Computed values

MgGa2Te4 [I-4] by r²SCAN+rVV10 → lowest optical vibration at Γ 59 cm⁻¹, highest vibration at Γ, with the longitudinal shift 272 cm⁻¹, polar coupling factor 1/ε∞ − 1/ε0 0.0317
Tl2HgBr4 [P21] by r²SCAN+rVV10 → lowest optical vibration at Γ 16 cm⁻¹, highest vibration at Γ, with the longitudinal shift 175 cm⁻¹, mean frequency of the polar vibrations 45 cm⁻¹
antiperovskite Mg3SbN by r²SCAN+rVV10 → lowest optical vibration at Γ 159 cm⁻¹, highest vibration at Γ, with the longitudinal shift 536 cm⁻¹, mean frequency of the polar vibrations 192 cm⁻¹
K2TeS2 [Cmc21] by r²SCAN+rVV10 → lowest optical vibration at Γ 70 cm⁻¹, highest vibration at Γ, with the longitudinal shift 342 cm⁻¹, mean frequency of the polar vibrations 126 cm⁻¹